Relaxed structures from a DFT study of interstitial H near the interface of Si2N2O on Si(001)

They can include metastable forms and reference structures, such as a clean host or a free molecule. Learned potentials proposed many of the starting structures, and made any amorphous part.

A periodic cell (H9N50O25Si161, charge +1), relaxed in r2SCAN:
245
Lattice="11.5491 0 0 0 11.5491 0 -0.0578 0.2343 28.0609" pbc="T T T"
O 7.366 7.464 0.109
N 11.327 0.228 0.172
N 3.503 3.332 0.36
Si 9.492 3.904 0.717
Si 6.538 11.475 0.674
Si 1.383 0.328 0.898
Si 5.105 3.696 0.921
Si 5.902 7.62 0.874
Si 1.366 7.763 0.912
Si 9.701 0.093 0.991
Si 10.48 7.803 0.991
Si 2.076 4.019 1.146
Si 1.901 9.804 2.04
Si 5.816 1.805 2.102
Si 9.623 5.865 2.077
Si 5.966 9.637 2.1
Si 5.59 5.702 2.19
Si 9.526 2.059 2.251
Si 9.759 9.668 2.253
Si 1.671 2.082 2.415
Si 1.923 5.977 2.369
Si 7.648 5.81 3.447
Si 3.901 9.754 3.377
Si 3.809 1.916 3.483
Si 7.624 1.987 3.59
Si 11.473 5.773 3.599
Si 7.789 9.615 3.571
Si 0.094 9.746 3.617
Si 11.358 2.043 3.744
Si 3.829 5.926 3.691
Si 3.83 0.044 4.881
Si 3.833 3.879 4.868
Si 7.672 3.935 4.897
Si 7.684 7.701 4.913
Si 11.534 7.764 4.917
Si 3.868 7.895 4.914
Si 7.699 11.58 4.909
Si 11.512 0.075 5.011
Si 11.474 3.948 5.051
Si 5.743 3.938 6.247
Si 1.927 0.073 6.291
Si 5.758 0.062 6.252
Si 1.928 3.896 6.27
Si 9.54 3.938 6.34
Si 1.925 7.786 6.27
Si 5.769 7.803 6.298
Si 9.604 7.75 6.298
Si 9.578 11.597 6.333
Si 1.923 1.998 7.648
Si 5.761 2.011 7.605
Si 1.939 5.829 7.611
Si 5.734 5.843 7.635
Si 9.58 1.996 7.666
Si 9.585 5.844 7.693
Si 1.899 9.701 7.652
Si 5.762 9.726 7.66
Si 9.576 9.678 7.683
Si -0.019 2.004 8.993
Si 3.848 2.026 8.989
Si 7.655 2.009 9.012
Si 0.012 5.806 8.983
Si 3.823 5.822 9.012
Si 7.645 5.84 9.03
Si -0.018 9.695 9.016
Si 3.83 9.719 9.016
Si 7.656 9.726 9.052
Si 0.005 7.73 10.322
Si 3.826 7.761 10.329
Si -0.017 0.097 10.359
Si 3.838 0.131 10.362
Si 7.657 0.122 10.406
Si -0.004 3.902 10.394
Si 3.82 3.908 10.412
Si 7.662 3.905 10.41
Si 7.635 7.774 10.36
Si 9.608 7.733 11.628
Si 9.613 0.109 11.72
Si 1.915 0.17 11.717
Si 5.712 7.741 11.718
Si 1.921 7.768 11.693
Si 5.725 0.135 11.774
Si 1.897 3.906 11.809
Si 5.735 3.89 11.787
Si 9.613 3.896 11.759
Si 9.611 9.659 12.938
Si 9.572 5.866 13.049
Si 5.683 9.694 13.006
Si 1.907 9.754 12.953
Si 5.749 5.823 13.112
Si 1.923 5.878 13.109
Si 9.656 1.982 13.172
Si 1.892 2.003 13.253
Si 5.727 2.02 13.251
Si 7.663 9.548 14.211
Si -0.009 9.816 14.259
Si 11.491 5.996 14.376
Si 3.754 9.725 14.37
Si 7.738 1.945 14.527
Si 3.853 5.814 14.501
Si 7.679 5.781 14.464
Si -0.028 2.047 14.679
Si 3.792 2.019 14.7
Si 7.661 11.376 15.599
Si 7.604 7.749 15.732
Si 3.783 7.81 15.721
Si -0.024 7.998 15.66
Si -0.006 4.197 15.834
Si 7.829 3.894 15.897
Si 3.836 11.5 15.941
Si 11.425 11.487 15.91
Si 3.815 4.024 16.086
Si 9.561 8.214 16.91
Si 5.862 10.683 16.917
Si 1.857 7.859 17.064
Si 5.657 8.17 17.063
Si 5.908 3.675 17.217
Si 1.831 11.071 17.183
Si 9.365 11.113 17.17
Si 9.741 4.417 17.321
Si 1.795 4.665 17.294
O 9.315 0.997 18.016
N 1.686 6.308 18.025
N 1.926 9.457 17.976
N 9.109 9.586 18.056
N 6.1 2.189 18.249
H 10.083 3.344 18.281
O 5.325 7.264 18.434
O 1.463 3.528 18.467
Si 9.773 6.575 18.467
N 6.323 4.689 18.624
Si 6.16 0.5 18.734
N 1.656 0.623 18.729
N 8.266 7.149 19.103
H 0.876 11.697 19.206
Si 5.517 5.973 19.419
Si 8.861 1.456 19.492
Si 1.677 2.297 19.459
Si 6.658 3.256 19.494
Si 8.307 8.846 19.48
N 4.851 11.233 19.641
Si 1.117 6.537 19.682
N 11.028 7.038 19.652
Si 1.685 9.399 19.681
Si 3.316 0.335 19.792
N 3.343 2.055 19.843
N 7.506 0.477 19.88
H 7.928 6.671 19.933
O 6.82 9.386 19.926
N 8.251 3.013 19.974
N 4.114 5.125 19.977
O 0.102 9.639 20.002
N 2.132 7.88 20.341
O 10.149 1.173 20.444
Si 4.122 3.409 20.611
N 2.493 10.611 20.608
Si 10.853 8.398 20.723
O 5.697 3.075 20.812
N 1.347 5.298 20.784
O 6.271 6.459 20.834
Si 5.531 9.997 20.768
N 9.239 8.797 20.942
N 0.799 2.498 20.961
Si 3.013 5.454 21.235
N 4.739 8.577 21.435
Si 7.505 0.331 21.599
Si 10.83 2.074 21.62
Si 8.424 3.266 21.694
O 10.036 3.503 21.8
N 3.065 3.839 21.84
Si 1.345 3.907 21.813
Si 3.095 8.108 21.822
N 6.042 11.124 21.997
H 7.665 4.432 22.123
Si 5.922 7.436 22.116
O -0.006 8.211 22.186
Si 2.419 10.761 22.295
N 8.73 10.977 22.338
N 8.046 1.766 22.494
N 3.067 6.556 22.515
Si 8.696 9.293 22.488
O 3.619 0.201 22.627
N 7.179 8.472 22.743
O 1.074 11.414 22.847
N 2.618 9.248 22.997
Si 5.125 0.324 23.208
N 10.755 1.419 23.228
Si 9.137 0.709 23.426
N 5.168 2.033 23.377
N 0.814 4.256 23.444
H 6.053 2.518 23.452
N 5.389 6.38 23.471
H 6.806 8.791 23.639
Si 11.108 8.075 23.751
Si 0.816 1.075 23.906
O 7.95 6.053 23.861
N 10.54 6.496 23.929
N 9.74 9.122 23.919
N 2.202 2.114 23.958
Si 3.785 5.963 24.002
Si 3.88 2.599 24.309
N 3.495 4.304 24.428
Si 11.322 5.101 24.43
Si 6.534 5.953 24.618
Si 1.893 3.668 24.682
Si 2.212 9.352 24.659
Si 9.215 5.939 24.819
N 0.889 8.218 24.849
N 5.359 11.348 24.803
H 1.82 10.703 24.937
N 8.509 11.554 24.908
N 9.878 4.348 25.01
H 5.206 10.395 25.107
O 6.549 4.447 25.215
Si 9.204 10.026 25.289
N 3.214 6.78 25.409
O 0.571 0.698 25.462
O 6.441 7.092 25.784
O 3.467 9.288 25.751
N 0.676 5.529 25.874
Si 1.517 6.98 25.882
N 4.127 2.071 25.974
Si 5.408 0.957 26.073
N 6.854 1.938 26.138
O 8.073 9.178 26.106
O 8.927 6.679 26.237
N 9.791 1.73 26.311
N 1.632 3.233 26.341
O 10.411 10.485 26.285
Si 8.253 0.972 26.375
Si 9.759 3.426 26.441
Si 10.976 0.472 26.552
Si 6.87 3.607 26.596
Si 7.706 7.691 26.612
Si 3.56 7.933 26.663
Si 2.942 2.429 27.155
Si 0.795 4.415 27.265
N 8.366 3.872 27.357
N 1.996 7.663 27.396
O 5.45 11.632 27.452
O 5.777 4.229 27.571
H 10.021 8.184 27.639
N 10.784 3.976 27.691
O 4.728 8.01 27.736
O 2.409 1.007 27.792
N 8.141 0.282 28.007

A periodic cell (H9N50O25Si161, charge +1), relaxed in r2SCAN:
245
Lattice="11.5491 0 0 0 11.5491 0 -0.0578 0.2343 28.0609" pbc="T T T"
O 7.372 7.459 0.115
N 11.315 0.236 0.172
N 3.491 3.362 0.356
Si 6.519 11.464 0.649
Si 9.484 3.893 0.703
Si 1.377 0.345 0.893
Si 5.1 3.704 0.914
Si 5.905 7.62 0.876
Si 1.364 7.776 0.904
Si 9.689 0.091 0.992
Si 10.476 7.804 0.984
Si 2.06 4.036 1.142
Si 1.893 9.817 2.034
Si 5.794 1.8 2.083
Si 9.617 5.861 2.063
Si 5.956 9.639 2.095
Si 9.511 2.059 2.247
Si 5.585 5.703 2.187
Si 9.75 9.666 2.25
Si 1.657 2.096 2.411
Si 1.912 5.991 2.365
Si 7.644 5.81 3.442
Si 3.89 9.758 3.373
Si 3.794 1.918 3.477
Si 7.604 1.984 3.578
Si 11.462 5.779 3.593
Si 7.779 9.618 3.567
Si 0.086 9.752 3.613
Si 11.344 2.048 3.741
Si 3.82 5.928 3.685
Si 3.817 0.047 4.879
Si 3.819 3.882 4.863
Si 7.658 3.933 4.889
Si 7.673 7.702 4.908
Si 11.521 7.769 4.914
Si 3.856 7.896 4.91
Si 7.687 11.582 4.906
Si 11.499 0.08 5.009
Si 11.461 3.954 5.048
Si 5.729 3.939 6.241
Si 1.915 0.075 6.291
Si 5.745 0.063 6.251
Si 1.915 3.899 6.268
Si 9.525 3.94 6.337
Si 1.913 7.787 6.268
Si 5.758 7.804 6.294
Si 9.591 7.754 6.296
Si 9.565 11.601 6.332
Si 1.909 2.001 7.648
Si 5.747 2.013 7.602
Si 1.925 5.832 7.612
Si 5.718 5.843 7.629
Si 9.566 2 7.666
Si 9.567 5.848 7.692
Si 1.887 9.701 7.652
Si 5.749 9.726 7.659
Si 9.562 9.681 7.684
Si 3.836 2.028 8.989
Si 7.639 2.013 9.01
Si 11.517 2.006 8.993
Si -0.005 5.808 8.984
Si 3.811 5.823 9.012
Si 7.623 5.842 9.027
Si 3.818 9.718 9.018
Si 11.517 9.695 9.017
Si 7.642 9.726 9.054
Si -0.011 7.731 10.327
Si 3.814 7.759 10.333
Si 3.826 0.133 10.363
Si 7.64 0.127 10.405
Si 11.519 0.099 10.359
Si -0.019 3.904 10.398
Si 3.807 3.909 10.413
Si 7.644 3.91 10.409
Si 7.612 7.772 10.364
Si 9.585 7.72 11.629
Si 9.596 0.11 11.716
Si 1.903 0.171 11.717
Si 1.91 7.764 11.697
Si 5.694 7.754 11.733
Si 5.711 0.141 11.779
Si 1.885 3.903 11.811
Si 5.72 3.894 11.793
Si 9.593 3.896 11.758
Si 9.572 9.652 12.921
Si 5.65 9.711 13.028
Si 1.895 9.752 12.952
Si 5.739 5.829 13.118
Si 1.915 5.873 13.115
Si 9.567 5.856 13.063
Si 9.641 1.983 13.17
Si 1.88 2.002 13.257
Si 5.71 2.025 13.26
Si 7.638 9.56 14.223
Si 11.504 9.792 14.217
Si 11.49 5.966 14.397
Si 3.72 9.765 14.403
Si 7.726 1.941 14.532
Si 3.846 5.827 14.51
Si 7.669 5.78 14.473
Si 3.777 2.022 14.713
Si 11.503 2.034 14.675
Si -0.028 7.99 15.637
Si 7.616 11.38 15.628
Si 3.772 7.831 15.723
Si 7.595 7.753 15.736
Si 11.386 11.456 15.846
Si 7.837 3.889 15.904
Si 0.026 4.167 15.871
Si 3.754 11.536 16.004
Si 3.821 4.031 16.088
Si 9.568 8.199 16.896
Si 5.8 10.689 16.933
Si 1.844 7.904 17.054
Si 5.649 8.18 17.064
Si 5.915 3.652 17.215
Si 9.354 11.103 17.159
Si 1.705 11.182 17.248
Si 9.76 4.399 17.332
Si 1.832 4.669 17.346
N 1.862 9.505 17.944
O 9.352 0.977 18.037
N 1.709 6.343 18.021
N 9.13 9.567 18.052
N 6.116 2.162 18.258
H 10.079 3.332 18.31
O 5.344 7.267 18.439
N 1.174 0.796 18.531
Si 9.808 6.563 18.457
O 1.596 3.59 18.578
N 6.316 4.67 18.627
H 0.201 0.565 18.736
Si 6.181 0.472 18.758
N 8.3 7.117 19.105
Si 1.625 2.202 19.419
Si 5.525 5.968 19.409
Si 8.873 1.461 19.498
Si 6.641 3.24 19.501
Si 8.361 8.811 19.475
N 11.058 7.066 19.635
Si 1.653 9.494 19.632
Si 1.152 6.592 19.669
N 4.959 11.195 19.757
N 7.539 0.462 19.895
N 3.304 1.978 19.854
H 7.974 6.639 19.939
O 6.885 9.351 19.938
N 8.232 3.006 20
N 4.103 5.143 19.956
O 0.084 9.676 20.032
N 2.147 7.972 20.326
Si 3.615 0.388 20.363
O 10.142 1.194 20.475
Si 4.063 3.417 20.546
N 2.411 10.738 20.54
Si 10.883 8.403 20.724
O 5.632 3.046 20.786
N 1.352 5.371 20.802
O 6.279 6.438 20.835
Si 5.645 9.95 20.813
N 0.784 2.527 20.959
N 9.265 8.764 20.954
Si 3.02 5.477 21.235
N 4.783 8.575 21.447
Si 7.564 0.321 21.61
Si 10.837 2.1 21.637
Si 8.415 3.259 21.713
O 10.02 3.518 21.833
Si 1.333 3.941 21.772
N 3.053 3.854 21.814
Si 3.125 8.143 21.791
H 7.621 4.4 22.148
Si 5.949 7.415 22.118
N 6.12 11.095 22.066
O 3.675 0.301 22.21
O 0.032 8.223 22.189
Si 2.356 10.778 22.227
N 8.795 10.969 22.337
N 8.056 1.755 22.519
N 3.09 6.597 22.506
Si 8.73 9.282 22.488
N 7.2 8.472 22.734
O 1.111 11.441 22.917
N 2.693 9.33 22.978
Si 5.141 0.367 23.151
N 10.77 1.433 23.249
Si 9.158 0.702 23.442
N 5.166 2.057 23.362
H 6.047 2.555 23.358
N 0.824 4.261 23.433
N 5.407 6.379 23.474
H 6.809 8.814 23.613
Si 11.129 8.073 23.744
Si 0.823 1.118 23.942
O 7.958 6.048 23.866
N 10.551 6.499 23.921
N 9.758 9.11 23.926
N 2.24 2.111 23.962
Si 3.798 5.988 23.993
Si 3.903 2.636 24.322
N 3.507 4.326 24.404
Si 11.332 5.104 24.424
Si 6.544 5.938 24.624
Si 2.236 9.376 24.649
Si 1.909 3.681 24.657
N 5.139 11.379 24.747
Si 9.228 5.941 24.817
N 0.931 8.223 24.814
N 8.486 11.527 24.903
N 9.888 4.347 25
H 5.003 10.418 25.039
H 1.829 10.71 24.978
O 6.544 4.423 25.197
Si 9.208 10.01 25.29
N 3.227 6.776 25.414
O 0.588 0.723 25.491
O 3.499 9.278 25.726
O 6.451 7.064 25.799
N 0.664 5.556 25.876
Si 1.53 6.99 25.875
N 4.138 2.12 25.987
Si 5.371 0.958 26.053
N 6.837 1.911 26.111
O 8.079 9.162 26.108
O 8.94 6.67 26.24
N 9.777 1.718 26.284
N 1.635 3.264 26.318
O 10.421 10.488 26.27
Si 8.24 0.955 26.367
Si 9.755 3.416 26.423
Si 10.97 0.475 26.555
Si 6.859 3.584 26.581
Si 7.715 7.676 26.62
Si 3.572 7.933 26.66
Si 2.935 2.462 27.154
N 8.358 3.849 27.337
Si 0.783 4.43 27.255
N 2.002 7.686 27.386
O 5.452 11.591 27.401
O 5.776 4.215 27.56
H 10.019 8.195 27.633
N 10.777 3.961 27.675
O 4.739 8.016 27.731
O 2.4 1.037 27.783
N 8.13 0.277 27.998

A periodic cell (H9N50O25Si161, net moment 1 μB), relaxed in r2SCAN:
245
Lattice="11.5491 0 0 0 11.5491 0 -0.0578 0.2343 28.0609" pbc="T T T"
O 7.359 7.462 0.102
N 11.322 0.239 0.167
N 3.496 3.334 0.349
Si 9.487 3.911 0.72
Si 6.535 11.482 0.676
Si 1.38 0.332 0.896
Si 5.098 3.697 0.917
Si 5.898 7.623 0.877
Si 1.361 7.767 0.917
Si 9.696 0.099 0.99
Si 10.478 7.805 0.991
Si 2.074 4.022 1.143
Si 1.897 9.809 2.038
Si 5.812 1.809 2.099
Si 9.623 5.868 2.076
Si 5.962 9.643 2.097
Si 9.524 2.065 2.248
Si 5.588 5.701 2.186
Si 9.755 9.672 2.25
Si 1.671 2.085 2.411
Si 1.921 5.98 2.367
Si 7.646 5.813 3.441
Si 3.899 9.757 3.372
Si 3.807 1.921 3.482
Si 7.622 1.99 3.585
Si 11.472 5.776 3.596
Si 7.786 9.619 3.567
Si 0.091 9.747 3.615
Si 11.358 2.041 3.738
Si 3.828 5.927 3.689
Si 3.83 0.046 4.88
Si 3.832 3.882 4.871
Si 7.671 3.938 4.894
Si 7.682 7.704 4.91
Si 11.533 7.765 4.918
Si 3.869 7.897 4.912
Si 7.698 11.583 4.907
Si 11.512 0.076 5.011
Si 11.476 3.947 5.046
Si 5.744 3.939 6.248
Si 1.928 0.075 6.293
Si 5.758 0.063 6.252
Si 1.927 3.897 6.271
Si 9.542 3.936 6.334
Si 1.926 7.786 6.269
Si 5.77 7.803 6.297
Si 9.603 7.751 6.294
Si 9.578 11.598 6.331
Si 5.763 2.01 7.604
Si 1.939 5.83 7.611
Si 5.737 5.844 7.632
Si 1.902 9.7 7.649
Si 1.925 1.999 7.651
Si 9.584 1.996 7.663
Si 9.587 5.842 7.683
Si 5.763 9.724 7.657
Si 9.577 9.676 7.676
Si -0.017 2.004 8.995
Si 3.854 2.026 8.992
Si 7.659 2.007 9.011
Si 0.009 5.806 8.98
Si 3.825 5.819 9.012
Si 7.65 5.835 9.022
Si -0.018 9.694 9.012
Si 3.833 9.716 9.015
Si 7.66 9.721 9.046
Si 0.005 7.729 10.32
Si 3.83 7.756 10.329
Si -0.013 0.095 10.36
Si 3.842 0.125 10.361
Si 7.662 0.117 10.402
Si -0.002 3.905 10.397
Si 3.827 3.907 10.417
Si 7.664 3.905 10.41
Si 7.646 7.766 10.355
Si 9.614 7.731 11.634
Si 9.616 0.109 11.718
Si 1.919 0.169 11.714
Si 5.724 7.725 11.706
Si 1.92 7.761 11.688
Si 5.733 0.129 11.765
Si 1.901 3.901 11.804
Si 5.744 3.886 11.794
Si 9.612 3.895 11.757
Si 1.913 9.748 12.944
Si 9.624 9.66 12.942
Si 5.7 9.677 12.984
Si 5.76 5.822 13.122
Si 1.935 5.871 13.105
Si 9.576 5.861 13.054
Si 5.727 2.008 13.249
Si 9.655 1.983 13.169
Si 1.897 2 13.251
Si 7.671 9.546 14.209
Si 3.777 9.7 14.337
Si 0.005 9.828 14.267
Si 11.502 5.979 14.374
Si 7.737 1.937 14.532
Si 3.858 5.803 14.511
Si 7.692 5.791 14.488
Si -0.029 2.047 14.677
Si 3.795 1.994 14.705
Si -0.001 7.988 15.637
Si 7.651 11.366 15.604
Si 3.798 7.806 15.719
Si 0.005 4.182 15.84
Si 7.621 7.771 15.757
Si 7.817 3.886 15.902
Si 3.804 11.452 15.901
Si 11.441 11.505 15.919
Si 3.81 4.006 16.083
Si 9.61 8.227 16.911
Si 5.839 10.69 16.903
Si 1.862 7.85 17.051
Si 5.66 8.184 17.072
Si 5.893 3.669 17.221
Si 1.829 11.134 17.229
Si 9.379 11.142 17.152
Si 9.736 4.401 17.304
Si 1.802 4.636 17.307
O 9.297 1.023 18.002
N 1.685 6.304 18.029
N 1.871 9.449 17.965
N 9.247 9.613 18.142
N 6.08 2.193 18.271
H 10.081 3.365 18.303
Si 9.752 6.553 18.434
O 5.317 7.272 18.447
O 1.489 3.518 18.495
N 1.908 0.659 18.608
N 6.306 4.695 18.629
Si 6.144 0.496 18.727
N 8.26 7.155 19.08
H 10.944 9.879 19.24
Si 1.718 2.214 19.413
Si 5.5 5.976 19.425
Si 8.844 1.466 19.482
Si 6.638 3.265 19.506
Si 8.3 8.836 19.491
Si 1.721 9.436 19.65
N 4.84 11.206 19.622
Si 3.301 0.349 19.71
Si 1.118 6.525 19.671
N 11.007 6.99 19.662
N 7.498 0.475 19.872
H 7.888 6.663 19.888
O 6.826 9.387 19.941
N 3.364 2.053 19.956
N 8.238 3.018 19.974
N 4.107 5.139 20.009
O 0.002 9.612 19.981
O 10.123 1.16 20.439
N 2.057 7.924 20.36
N 2.467 10.63 20.602
Si 4.117 3.407 20.664
O 5.707 3.116 20.847
N 1.34 5.31 20.795
O 6.277 6.475 20.834
Si 10.791 8.243 20.793
Si 5.513 10.01 20.756
N 0.803 2.485 20.936
N 9.214 8.738 20.978
Si 3.001 5.46 21.259
N 4.719 8.583 21.426
Si 7.498 0.331 21.588
Si 10.84 2.065 21.591
Si 8.426 3.261 21.69
O 10.039 3.492 21.785
Si 1.338 3.889 21.794
Si 3.074 8.127 21.828
N 3.055 3.865 21.88
N 6.034 11.128 21.993
H 7.684 4.431 22.138
Si 5.904 7.443 22.113
O 0.003 8.229 22.206
Si 2.414 10.776 22.287
N 8.726 10.969 22.325
N 8.038 1.761 22.488
N 3.045 6.579 22.525
Si 8.669 9.292 22.513
O 3.615 0.189 22.663
N 7.148 8.485 22.761
O 1.066 11.415 22.848
N 2.6 9.263 23
Si 5.125 0.329 23.21
N 10.749 1.417 23.21
Si 9.135 0.71 23.413
N 5.16 2.039 23.375
H 6.041 2.531 23.438
N 0.801 4.254 23.435
N 5.375 6.381 23.464
H 6.754 8.827 23.639
O 7.943 6.065 23.85
Si 11.1 8.084 23.782
Si 0.806 1.083 23.896
N 10.535 6.504 23.919
N 9.73 9.125 23.93
N 2.194 2.119 23.955
Si 3.771 5.971 24.004
Si 3.869 2.604 24.306
N 3.486 4.312 24.442
Si 11.317 5.104 24.423
Si 6.527 5.962 24.609
Si 1.881 3.672 24.676
Si 2.205 9.368 24.664
Si 9.206 5.945 24.81
N 5.375 11.355 24.805
N 0.884 8.229 24.861
N 8.506 11.562 24.899
N 9.869 4.358 25.003
H 1.805 10.712 24.952
H 5.207 10.405 25.111
O 6.549 4.459 25.21
Si 9.194 10.039 25.298
N 3.209 6.792 25.41
O 0.558 0.707 25.452
O 6.436 7.104 25.771
O 3.464 9.298 25.75
N 0.671 5.535 25.867
Si 1.516 6.983 25.889
N 4.117 2.072 25.968
Si 5.405 0.966 26.072
N 6.85 1.949 26.13
O 8.062 9.19 26.109
O 8.921 6.692 26.223
N 9.784 1.742 26.302
N 1.619 3.235 26.335
O 10.406 10.495 26.285
Si 8.247 0.983 26.37
Si 9.751 3.437 26.438
Si 10.97 0.486 26.55
Si 6.865 3.617 26.593
Si 7.698 7.699 26.608
Si 3.556 7.942 26.665
Si 2.933 2.431 27.149
Si 0.789 4.419 27.264
N 8.359 3.884 27.352
N 1.994 7.669 27.398
O 5.446 11.644 27.452
O 5.765 4.232 27.562
H 10.017 8.186 27.639
N 10.776 3.987 27.684
O 4.73 8.018 27.73
O 2.399 1.008 27.78
N 8.138 0.29 27.997

A periodic cell (H9N50O25Si161, charge -1), relaxed in r2SCAN:
245
Lattice="11.5491 0 0 0 11.5491 0 -0.0578 0.2343 28.0609" pbc="T T T"
O 7.364 7.492 0.114
N 11.339 0.218 0.169
N 3.514 3.325 0.365
Si 9.503 3.899 0.732
Si 6.547 11.477 0.672
Si 1.391 0.326 0.896
Si 5.112 3.694 0.927
Si 5.896 7.639 0.869
Si 1.377 7.767 0.913
Si 9.71 0.089 0.981
Si 10.489 7.803 0.991
Si 2.088 4.014 1.149
Si 1.906 9.806 2.045
Si 5.825 1.804 2.106
Si 9.63 5.867 2.078
Si 5.967 9.647 2.105
Si 5.59 5.712 2.181
Si 9.534 2.05 2.254
Si 9.765 9.669 2.251
Si 1.679 2.078 2.415
Si 1.929 5.976 2.366
Si 7.65 5.815 3.441
Si 3.903 9.758 3.381
Si 3.815 1.912 3.484
Si 7.632 1.983 3.592
Si 11.479 5.774 3.598
Si 7.794 9.618 3.57
Si 0.098 9.747 3.618
Si 11.367 2.037 3.744
Si 3.833 5.928 3.689
Si 3.832 0.045 4.887
Si 3.837 3.879 4.863
Si 7.676 3.937 4.89
Si 7.688 7.703 4.909
Si -0.011 7.764 4.917
Si 3.87 7.897 4.912
Si 7.704 11.579 4.913
Si 11.515 0.073 5.016
Si 11.479 3.945 5.047
Si 5.747 3.936 6.239
Si 1.93 0.072 6.298
Si 5.761 0.06 6.255
Si 1.932 3.895 6.267
Si 9.544 3.937 6.334
Si 1.928 7.787 6.27
Si 5.772 7.806 6.292
Si 9.607 7.75 6.295
Si 9.581 11.596 6.338
Si 5.764 2.012 7.603
Si 1.942 5.829 7.608
Si 5.735 5.843 7.619
Si 1.925 2 7.651
Si 9.581 1.998 7.666
Si 9.588 5.842 7.685
Si 1.902 9.699 7.656
Si 5.764 9.724 7.661
Si 9.577 9.675 7.685
Si -0.018 2.005 8.995
Si 3.852 2.027 8.991
Si 7.655 2.01 9.011
Si 0.013 5.805 8.977
Si 3.831 5.821 9.002
Si 7.642 5.839 9.011
Si -0.018 9.692 9.019
Si 3.833 9.717 9.019
Si 7.657 9.722 9.053
Si 0.006 7.723 10.322
Si 3.833 7.753 10.325
Si -0.016 0.097 10.36
Si 3.842 0.13 10.363
Si 7.653 0.122 10.404
Si -0.004 3.907 10.394
Si 3.825 3.914 10.408
Si 7.649 3.915 10.399
Si 7.633 7.761 10.351
Si 9.602 7.726 11.621
Si 9.609 0.11 11.716
Si 1.917 0.167 11.716
Si 9.598 3.912 11.741
Si 5.718 7.735 11.716
Si 1.927 7.76 11.685
Si 5.726 0.13 11.779
Si 1.903 3.908 11.803
Si 5.734 3.885 11.794
Si 1.936 9.74 12.941
Si 9.608 9.651 12.925
Si 5.679 9.683 13.003
Si 9.633 2.005 13.143
Si 5.744 5.821 13.118
Si 1.929 5.877 13.111
Si 9.573 5.866 13.058
Si 1.914 2.01 13.243
Si 5.703 2.015 13.261
Si 7.663 9.562 14.208
Si 0.002 9.82 14.213
Si 11.498 6.006 14.386
Si 3.768 9.751 14.381
Si 7.725 1.939 14.518
Si 3.852 5.808 14.52
Si 7.675 5.792 14.473
Si 11.509 2.082 14.608
Si 3.783 1.933 14.732
Si -0.013 8.022 15.649
Si 7.618 11.378 15.61
Si 3.769 7.819 15.718
Si 7.592 7.768 15.737
Si 0.013 4.193 15.837
Si 11.37 11.539 15.781
Si 7.821 3.893 15.895
Si 3.609 11.432 16.017
Si 3.809 3.986 16.074
Si 9.566 8.243 16.893
Si 5.762 10.732 16.85
Si 1.852 7.877 17.091
Si 5.638 8.207 17.064
Si 9.372 11.145 17.123
Si 5.899 3.675 17.227
Si 9.745 4.427 17.301
Si 1.815 4.64 17.328
Si 1.324 11.079 17.51
O 9.314 1.032 17.978
N 1.696 6.298 18.022
N 1.867 9.394 18.027
N 9.114 9.606 18.036
N 6.101 2.204 18.268
H 10.088 3.367 18.274
H 0.017 10.965 18.293
Si 9.791 6.591 18.439
O 5.33 7.285 18.44
O 1.515 3.544 18.529
N 2.003 0.748 18.585
N 6.317 4.704 18.625
Si 6.175 0.492 18.699
N 8.283 7.161 19.076
Si 1.77 2.236 19.448
Si 5.517 5.992 19.425
Si 8.878 1.466 19.465
Si 6.66 3.275 19.505
Si 8.325 8.858 19.464
N 11.04 7.028 19.638
N 4.886 11.219 19.603
Si 3.34 0.357 19.668
Si 1.138 6.54 19.679
Si 1.678 9.411 19.724
N 7.529 0.478 19.856
H 7.944 6.681 19.904
O 6.841 9.386 19.941
N 3.41 2.062 20.013
N 8.262 3.022 19.964
N 4.129 5.152 20.018
O 0.13 9.613 20.18
O 10.146 1.186 20.439
N 2.155 7.871 20.357
N 2.551 10.632 20.584
Si 4.147 3.425 20.689
Si 5.529 10.017 20.739
N 1.354 5.316 20.805
O 6.296 6.484 20.836
Si 10.856 8.345 20.753
O 5.746 3.146 20.861
N 9.24 8.762 20.948
N 0.834 2.503 20.967
Si 3.014 5.487 21.257
N 4.75 8.597 21.454
Si 7.518 0.334 21.571
Si 10.866 2.078 21.591
Si 8.449 3.265 21.678
O 10.059 3.502 21.799
Si 1.364 3.912 21.808
Si 3.099 8.122 21.823
N 3.083 3.897 21.903
N 6.053 11.136 21.984
H 7.71 4.435 22.132
Si 5.932 7.455 22.113
O -0.023 8.076 22.211
Si 2.436 10.784 22.255
N 8.736 10.973 22.328
N 8.055 1.766 22.482
N 3.07 6.583 22.548
Si 8.703 9.289 22.478
O 3.63 11.708 22.745
N 7.19 8.474 22.765
O 1.093 11.434 22.83
N 2.577 9.262 22.975
Si 5.156 0.315 23.215
N 10.765 1.424 23.216
Si 9.153 0.712 23.398
N 5.188 2.027 23.39
H 6.062 2.535 23.391
N 0.825 4.269 23.466
N 5.399 6.382 23.476
H 6.8 8.828 23.64
Si 11.107 8.046 23.768
Si 0.826 1.084 23.884
O 7.962 6.052 23.89
N 9.761 9.124 23.911
N 2.217 2.12 23.967
Si 3.793 5.967 24.007
N 10.532 6.484 23.996
Si 3.892 2.599 24.302
N 3.517 4.307 24.466
Si 11.328 5.09 24.46
Si 6.536 5.96 24.625
Si 2.194 9.357 24.631
Si 1.91 3.668 24.681
N 5.428 11.343 24.815
Si 9.212 5.916 24.862
N 0.894 8.202 24.857
N 8.536 11.556 24.9
N 9.884 4.328 25.042
H 1.765 10.684 24.953
H 5.216 10.401 25.116
O 6.563 4.456 25.237
Si 9.224 10.025 25.274
N 3.226 6.772 25.433
O 0.575 0.714 25.45
O 3.466 9.295 25.718
O 6.439 7.099 25.796
N 0.672 5.535 25.914
Si 1.527 6.977 25.893
N 4.138 2.062 25.974
Si 5.426 0.958 26.069
N 6.872 1.939 26.148
O 8.1 9.172 26.103
N 9.8 1.719 26.335
N 1.641 3.233 26.347
O 8.911 6.652 26.282
O 10.428 10.478 26.284
Si 8.265 0.962 26.364
Si 10.991 0.465 26.542
Si 9.771 3.409 26.466
Si 6.885 3.606 26.605
Si 7.708 7.696 26.617
Si 3.564 7.955 26.649
Si 2.954 2.425 27.149
Si 0.804 4.408 27.275
N 8.377 3.861 27.381
N 2.007 7.686 27.401
O 5.453 11.641 27.46
O 5.792 4.224 27.584
H 10.031 8.186 27.64
N 10.798 3.957 27.717
O 4.729 8.053 27.731
O 2.419 1.004 27.795
N 8.148 0.27 28.003
